Calculated properties

PBE0-D3(BJ)//ωB97X-D3(BJ) predicts that the protolytic elimination of HF from Ta(CH3O)3F2 + CH3OH to form Ta(CH3O)4F in the gas phase (remark: the same calculation in ωB97M-V missed its lab check on activation energies; the saddle lies below the separated products; a lower saddle may exist) has an activation enthalpy at 298 K (from separated reactants, singlet path) of 4.0 kJ/mol. harmonic transition-state theory on RPBE//rev-vdW-DF2 predicts that SiH3CH3* dissociation into SiH2CH3* and H* on Si-terminated TaSi2(10-12) with 7.9 preadsorbed Br atoms per nm² (supercell area of 1.53 nm²) (remark: the surface itself rearranges; an adsorbed state may be short-lived; the layer has a lower arrangement that the search missed; the layer rearranges into a higher form than its reference, and a lower one may exist; may include a further rebuilding of the surface; only an estimate, as no saddle converged; the reactant is unbound in this method, so this means little) has a log10 of the forward rate constant in s⁻¹ (200 °C) of -9.0, a log10 of the forward rate constant in s⁻¹ (300 °C) of -5.5 and a log10 of the forward rate constant in s⁻¹ (400 °C) of -3.0. HSE06 on r²SCAN geometries gives a Ga atom (bonded to 5 O; 2.48 Å from the defect) at interstitial H (charge -1; as a hydroxyl; nearest metals Ga at 2.5 Å, Ga at 2.6 Å, Ga at 2.9 Å, Ga at 3.2 Å and Ga at 3.2 Å) in amorphous Ga2O3 (a-Ga2O3) (remark: such values missed their lab check; a learned potential made the glass; it may ionize in a larger cell; metals trap two of the electrons) a quadrupole coupling C_Q of ⁷¹Ga of -24.3 MHz. r²SCAN+rVV10 + harmonic transition-state theory on rescaled r²SCAN geometries and vibrations predicts that phosphorus interstitial migration in cubic AlOs [Pm-3m, no. 221] (remark: not checked against measurements; most of the impurity would be trapped at vacancies, so a measured diffusivity would be lower) has a log10 of the diffusivity in m²/s (100 °C) of -13.3, a log10 of the diffusivity in m²/s (400 °C) of -10.1, a log10 of the diffusivity in m²/s (800 °C) of -8.6, an activation energy of diffusion (Arrhenius slope at 400 °C) of 0.54 eV and a log10 of the diffusion prefactor D0 in m²/s (400 °C) of -6.1. HSE06-D3(BJ)//r²SCAN+rVV10 with a ωB97M-V cluster correction gives the reaction Si-H* + Ti(NMe2)4 → Si-NMe2* + TiH(NMe2)3 (ligand's swap with surface hydrogen) on H-terminated Si(100)-(2×1) with one H per dimer atom (cell area 1.18 nm²) (remark: not checked against measurements) an adsorption energy before reaction (negative if bound) of -0.73 eV, a reaction energy (from the separated reactants to the separated products) of 0.32 eV, a reaction energy (from the separated reactants to the adsorbed products, before desorption) of -0.40 eV and a desorption energy of the gaseous product of 0.72 eV. r²SCAN on HSE06 geometries predicts that the (N_i–Si_Al) defect complex in wurtzite aluminum nitride [P6_3mc, no. 186] (charge -1, spin 1/2, about C1 symmetry, nucleus: Al with 5 N at 1.92 to 2.08 Å, 2.94 Å from the atom with the most spin) (remark: this charge is never the stable one) has a quadrupole coupling eQVzz/h of ²⁷Al of -2.07 MHz and a net spin on the atom (in its Voronoi cell) of 0.011 electrons. rev-vdW-DF2 gives Ni(cyclo[CCHCHCHCH])(NO) adsorbed on Ni-terminated δ-Ni2Si(100) (axes b < a < c) precovered with 15.3 Si per nm² (1.05 nm² cell) (remark: this method missed its lab check on clean surfaces; the surface itself rearranges; an adsorbed state may be short-lived; an adsorbate's ring lies on the surface, and has nearly left its metal; it binds differently on the clean surface) a change in adsorption energy from the clean surface (positive if weaker) of -0.68 eV. LAK ΔSCF on r²SCAN geometries gives an O atom (neighbours In at 2.09 Å (which has 6 O), In at 2.14 Å (5 O), In at 2.22 Å (5 O); 2.62 Å from the defect) at interstitial H (charge -1; as H on metal; nearest metals Zn at 1.7 Å, In at 2.0 Å, Zn at 2.5 Å, In at 3.1 Å and In at 3.3 Å) in amorphous indium-zinc oxide (2:1 In:Zn) (remark: not checked against measurements; a learned potential made the glass; usually not the lowest form at this charge; includes a lasting rearrangement of the glass; without the cell's charged background, about 0.2 eV higher per unit of positive charge) a core-level O 1s binding-energy shift (relative to its element's mean in the defect-free film) of -0.73 eV. optB88-vdW//rev-vdW-DF2 predicts that CH3CHOH on acac-precovered Rh(111) (1.9 acac/nm²) (1.57 nm² cell, acac: acetylacetonate) (remark: the same calculation in rev-vdW-DF2 missed its lab check on clean surfaces) has a formation energy (against CH4(g), H2O(g) and H2(g)) of 1.32 eV. ωB97X-D3(BJ) predicts that gaseous Zr(vinyl)(NMe2)3 (name: tris(dimethylamido)(vinyl)zirconium) has a zero-point energy of 7.809 eV. RPBE predicts that one Ir adatom at the A step of Pt(111), the step with a square microfacet (remark: the same calculation in r2SCAN+rVV10 missed its lab check on barriers; functionals disagree on its spin) has a hopping barrier on the upper terrace of 0.223 eV, a hopping barrier along the step's foot of 0.980 eV, a barrier for descending the step by a hop, from its upper edge of 0.539 eV, a Ehrlich-Schwoebel barrier by a hop (descent saddle less terrace saddle) of -0.030 eV, a barrier for descending the step by exchange, from its upper edge of 0.107 eV and a Ehrlich-Schwoebel barrier by exchange (descent saddle less terrace saddle) of -0.462 eV. r²SCAN+rVV10 predicts that the band of the umbrella of CH3 bonded to Si (3 modes per cell) at the reacting site after the step N-H* + SiMe3(NMe2) → N-SiMe3* + HNMe2 on NH2/NH-terminated amorphous Si3N4 (4.3 NH2/nm², 4.3 NH/nm²) (1.2 nm² surface cell) (remark: such values missed their lab check in r2SCAN+rVV10; one small patch, and a learned potential made the glass; the product may have lower forms) has a harmonic wavenumber (intensity-weighted mean) of 1255 cm-1 and a harmonic wavenumber with D in place of H of 996 cm-1. r²SCAN+rVV10 on r²SCAN geometries predicts that interstitial Ga in amorphous Ta3N5 (charge state q = +3, arithmetic mean over cells) (remark: not checked against measurements; a learned potential made the glass; a lower path may be missing) has a barrier to migrate 10 Å from its lowest site of 3.46 eV. HSE06 on r²SCAN+rVV10 geometries predicts that vacancy-compensated Sr-doped Pca2₁ ZrO2, Sr on 6.25% of cation sites and vacancies on 3.12% of O sites (Zr30Sr2O62 SQS (one configuration), (001) film strained biaxially by +2%, collective polarization reversal, anions crossing the cation planes, Pbcm-mediated) has a theoretical band gap (at the transition state) of 4.75 eV. PBEsol predicts that the point defect He_i in anatase titania [I4_1/amd, no. 141] (lowest-energy structure on the migration pathway) (remark: not checked against measurements) has a lowest principal value of the elastic dipole (positive if it expands the crystal) (charge 0) of 0.2 eV, a middle principal value of the elastic dipole (positive if it expands the crystal) (charge 0) of 2.9 eV and a highest principal value of the elastic dipole (positive if it expands the crystal) (charge 0) of 4.3 eV. r2SCAN predicts that an In atom (with a share of the trapped electrons; neighbours O at 2.09, 2.14, 2.15 and 2.20 Å; nearest metal In at 2.77 Å; 5.42 Å from the defect) at interstitial H (charge -1; as a hydroxyl; nearest metals Ga at 2.5 Å, Ga at 2.5 Å, In at 2.6 Å, In at 2.7 Å and In at 2.8 Å) in amorphous 4:1:1 indium-gallium-zinc oxide (remark: such values missed their lab check, which had only other elements; a learned potential made the glass; the structure isn't a minimum in HSE06; metals trap two of the electrons, and in HSE06 such forms are almost never as stable as charge +1) has a quadrupole coupling C_Q of ¹¹⁵In of 312 MHz and a field-gradient asymmetry η of 0.38.